1. InLaRh (No. 189): r2SCAN electronic DOS in a window of about ±0.2 eV centered on the Fermi energy 0.726 states/eV per atom